{"compound": "Cl2 In2 S7 Sb4 Se1", "space_group": "No. 1", "method": "PBEsol", "energy of mixing ΔE_mix (reference states: Sb2InSe4Cl and Sb2InS4Cl, both in space group C2/m) [meV/atom]": 4.331}